rhombohedral AuCrS2 (space group R-3m, No. 166), at 600 K | DFT-r2SCAN | κ_L along a in a single 100 nm grain 6.4 W/m·K | grain-interior phonon thermal conductivity parallel to b at 100 nm grain size 6.4 W/m·K | c-axis lattice thermal conductivity of a single 100 nm grain 5.9 W/m·K
CuGaSnSe4 (space group I-4), at 300 K | r2SCAN+rVV10 | κ_L along a in a single 100 nm grain 2.7 W/m·K | grain-interior phonon thermal conductivity parallel to b at 100 nm grain size 2.7 W/m·K | c-axis lattice thermal conductivity of a single 100 nm grain 3.0 W/m·K
tetragonal P2S8Zn3 (space group P-4n2, No. 118), at 600 K | DFT-r2SCAN | κ_L along a in a single 100 nm grain 1.3 W/m·K | grain-interior phonon thermal conductivity parallel to b at 100 nm grain size 1.3 W/m·K | c-axis lattice thermal conductivity of a single 100 nm grain 1.8 W/m·K
monoclinic CuMgO8S2 (space group P21/c, No. 14), at 600 K | DFT-r2SCAN | κ_L along a in a single 100 nm grain 1.9 W/m·K | grain-interior phonon thermal conductivity parallel to b at 100 nm grain size 2.1 W/m·K | c-axis lattice thermal conductivity of a single 100 nm grain 2.2 W/m·K
orthorhombic FeN3Sr3 (space group Cmcm, No. 63), at 300 K | DFT-r2SCAN | κ_L along a in a single 100 nm grain 2.3 W/m·K | grain-interior phonon thermal conductivity parallel to b at 100 nm grain size 2.4 W/m·K | c-axis lattice thermal conductivity of a single 100 nm grain 3.2 W/m·K
monoclinic Sb2Se3 (diantimony triselenide) (space group P21/c, No. 14), at 300 K | r2SCAN+rVV10 | κ_L along a in a single 100 nm grain 1.1 W/m·K | grain-interior phonon thermal conductivity parallel to b at 100 nm grain size 0.42 W/m·K | c-axis lattice thermal conductivity of a single 100 nm grain 1.3 W/m·K
tetragonal GaO6RuSb (space group P42nm, No. 102), at 600 K | DFT-r2SCAN | κ_L along a in a single 100 nm grain 8.1 W/m·K | grain-interior phonon thermal conductivity parallel to b at 100 nm grain size 8.1 W/m·K | c-axis lattice thermal conductivity of a single 100 nm grain 10 W/m·K
monoclinic AgC4O12Zn3 (space group C2, No. 5), at 600 K | DFT-r2SCAN | κ_L along a in a single 100 nm grain 1.3 W/m·K | grain-interior phonon thermal conductivity parallel to b at 100 nm grain size 1.2 W/m·K | c-axis lattice thermal conductivity of a single 100 nm grain 1.5 W/m·K
tetragonal Br4S9V4 (space group P4/nmm, No. 129), at 300 K | r2SCAN+rVV10 | κ_L along a in a single 100 nm grain 1.6 W/m·K | grain-interior phonon thermal conductivity parallel to b at 100 nm grain size 1.6 W/m·K | c-axis lattice thermal conductivity of a single 100 nm grain 0.46 W/m·K
marcasite ferrous disulfide, at 300 K | DFT-r2SCAN | κ_L along a in a single 100 nm grain 30 W/m·K | grain-interior phonon thermal conductivity parallel to b at 100 nm grain size 31 W/m·K | c-axis lattice thermal conductivity of a single 100 nm grain 44 W/m·K
orthorhombic CdO2Zn (space group Pmn21, No. 31), at 300 K | DFT-r2SCAN | κ_L along a in a single 100 nm grain 8.8 W/m·K | grain-interior phonon thermal conductivity parallel to b at 100 nm grain size 5.7 W/m·K | c-axis lattice thermal conductivity of a single 100 nm grain 5.5 W/m·K
NbOBr2 (space group C2), at 300 K | r2SCAN+rVV10 | κ_L along a in a single 100 nm grain 0.98 W/m·K | grain-interior phonon thermal conductivity parallel to b at 100 nm grain size 10 W/m·K | c-axis lattice thermal conductivity of a single 100 nm grain 7.0 W/m·K
FeVSe2 (space group P-4m2), at 300 K | r2SCAN+rVV10 (remark: metallic, and in good metals electrons carry most of the heat; the lattice part leaves out scattering by electrons, so may be too high) | κ_L along a in a single 100 nm grain 8.5 W/m·K | grain-interior phonon thermal conductivity parallel to b at 100 nm grain size 8.5 W/m·K | c-axis lattice thermal conductivity of a single 100 nm grain 0.86 W/m·K
NbV3O8 (space group Cm), at 600 K | r2SCAN+U | κ_L along a in a single 100 nm grain 2.4 W/m·K | grain-interior phonon thermal conductivity parallel to b at 100 nm grain size 3.6 W/m·K | c-axis lattice thermal conductivity of a single 100 nm grain 2.3 W/m·K
SmPO4 (space group P6422), at 600 K | DFT-r2SCAN | κ_L along a in a single 100 nm grain 1.6 W/m·K | grain-interior phonon thermal conductivity parallel to b at 100 nm grain size 1.6 W/m·K | c-axis lattice thermal conductivity of a single 100 nm grain 2.8 W/m·K
triclinic LiCo(SO4)F (lithium cobalt fluorosulfate) (space group P-1, No. 2), at 300 K | r2SCAN+U | κ_L along a in a single 100 nm grain 2.5 W/m·K | grain-interior phonon thermal conductivity parallel to b at 100 nm grain size 2.9 W/m·K | c-axis lattice thermal conductivity of a single 100 nm grain 2.2 W/m·K
monoclinic LaMnO4 (space group P21/c, No. 14), at 600 K | r2SCAN+U | κ_L along a in a single 100 nm grain 1.5 W/m·K | grain-interior phonon thermal conductivity parallel to b at 100 nm grain size 1.1 W/m·K | c-axis lattice thermal conductivity of a single 100 nm grain 1.3 W/m·K
monoclinic AlInTe3 (space group Cc, No. 9), at 300 K | r2SCAN+rVV10 | κ_L along a in a single 100 nm grain 1.5 W/m·K | grain-interior phonon thermal conductivity parallel to b at 100 nm grain size 1.1 W/m·K | c-axis lattice thermal conductivity of a single 100 nm grain 1.8 W/m·K
orthorhombic STe2Y2 (space group Ibam, No. 72), at 300 K | r2SCAN+rVV10 | κ_L along a in a single 100 nm grain 1.3 W/m·K | grain-interior phonon thermal conductivity parallel to b at 100 nm grain size 1.6 W/m·K | c-axis lattice thermal conductivity of a single 100 nm grain 1.5 W/m·K
Bi2TeO6 (space group P21/c), at 300 K | DFT-r2SCAN | κ_L along a in a single 100 nm grain 3.7 W/m·K | grain-interior phonon thermal conductivity parallel to b at 100 nm grain size 1.3 W/m·K | c-axis lattice thermal conductivity of a single 100 nm grain 1.9 W/m·K
tetragonal GeTe4Zn2 (space group I-42m, No. 121), at 600 K | r2SCAN+rVV10 | κ_L along a in a single 100 nm grain 1.2 W/m·K | grain-interior phonon thermal conductivity parallel to b at 100 nm grain size 1.2 W/m·K | c-axis lattice thermal conductivity of a single 100 nm grain 1.8 W/m·K
rhombohedral KNiO9P3 (space group R3, No. 146), at 600 K | r2SCAN+U | κ_L along a in a single 100 nm grain 1.2 W/m·K | grain-interior phonon thermal conductivity parallel to b at 100 nm grain size 1.2 W/m·K | c-axis lattice thermal conductivity of a single 100 nm grain 2.5 W/m·K
orthorhombic CrUO4 (chromium monouranate) (space group Pbcn, No. 60), at 600 K | r2SCAN+U | κ_L along a in a single 100 nm grain 4.6 W/m·K | grain-interior phonon thermal conductivity parallel to b at 100 nm grain size 2.5 W/m·K | c-axis lattice thermal conductivity of a single 100 nm grain 4.2 W/m·K
trigonal CoF6MgSr (space group P-31c, No. 163), at 300 K | r2SCAN+U | κ_L along a in a single 100 nm grain 3.3 W/m·K | grain-interior phonon thermal conductivity parallel to b at 100 nm grain size 3.3 W/m·K | c-axis lattice thermal conductivity of a single 100 nm grain 2.7 W/m·K